r2SCAN+rVV10 predicts that the etch step (*Si)SiBr3 + Br(g) → *Si• + SiBr4(g) (Br• breaking the last Si-Si back bond; once the site has reacted with 2 HBr) on Si(100)-(2×1) slab fully H-capped at the dimers, one H per dimer atom (1.18 nm² supercell) has a r(Si-Br) at the TS, bond formed of 2.83 angstrom, a Si–Si distance at the saddle point, bond broken by the reaction of 2.53 angstrom and a lower bound for the TS imaginary mode (magnitude) of 180 cm-1.